formula & case & functional & remark & result \\
\hline
one W atom on free-standing pristine monolayer h-BN, at 2% biaxial tension & - & RPBE on r²SCAN+rVV10 geometries & not checked against measurements; the top is a crossing of two electronic states; assumes that the spin changes freely & through-sheet diffusion barrier from where the atom lands 3.98 eV \\
argutite (GeO2) & Ge-site vacancy, -2 charge state, spin-1, near-Ci geometry & PBEsol on HSE06 geometries & - & total germanium spin population -0.04 electrons; total oxygen spin population 2.04 electrons \\
CpH adsorbed on Al/Rh-terminated RhAl(110) & - & detailed balance with unit sticking on rev-vdW-DF2 & this method missed its lab check on binding energies & log10 of the desorption rate constant in s⁻¹ at 200 °C 0.9; log10 of the desorption rate constant in s⁻¹ at 300 °C 3.9; log10 of the desorption rate constant in s⁻¹ at 400 °C 6.0 \\
Al-terminated RuAl(100) slab with adsorbed cyclo[C(CHCH3)CHCHCHCH] & - & r²SCAN+rVV10//rev-vdW-DF2 & the same calculation in rev-vdW-DF2 missed its lab check & chemisorption or physisorption energy (negative if bound) -2.63 eV; formation energy referenced to gas-phase CH4 and H2 6.71 eV \\
organosilicate glass (SiCOH) with CH2 as a quarter of its bridges (modelled as Si32C16O48H32) & one CO molecule, at one cell's bottleneck, in a ring of 7 Si, 1 C and 6 O atoms, centred 2.02 Å from the nearest atom of the undisturbed glass, closest contact O to H 2.13 Å & transition-state theory on r²SCAN+rVV10 & not checked against measurements; the glass is a bond-switching model; uncertain by an order of magnitude or more; a real film may be far more permeable & decadic logarithm of the gas permeability coefficient in mol·m⁻¹·s⁻¹·Pa⁻¹ for that cell at infinite dilution and 25 °C -33.4; decadic logarithm of the gas permeability coefficient in mol·m⁻¹·s⁻¹·Pa⁻¹ for that cell at infinite dilution and 200 °C -26.8; decadic logarithm of the gas permeability coefficient in mol·m⁻¹·s⁻¹·Pa⁻¹ for that cell at infinite dilution and 400 °C -23.4 \\
a-HfO2 between two TiN(001) contacts & model's 25 Ti atoms bonded to five N and one O in the electrode in a stack & PBEsol on r²SCAN geometries & atoms' shifts narrowly missed their lab check; one small model of the interface; the stack has a lower, rebuilt form & average initial-state shift of the titanium 2p binding energy with respect to its mean value inside the electrode 0.09 eV; lowest Ti 2p binding energy shift in the initial-state approximation, relative to the average binding energy in the electrode interior -0.08 eV; highest Ti 2p binding energy shift without final-state screening, with zero at the mean line in the electrode interior 0.33 eV \\
reaction Ni(acac)* → Ni(CH3C(O)CHC(CH2)O)* + H* on Ni(111) & acac: acetylacetonate & RPBE//rev-vdW-DF2 & - & forward barrier Ea,fwd, referenced to the adsorbed reactant 1.32 eV \\
gaseous MoH2Cl4⁻ & doublet, rearranged, anion of: tetrachlorodihydridomolybdenum & ωB97X-D3(BJ) & - & minimum Mo-H distance 1.827 Å; minimum Mo-Cl distance 2.312 Å \\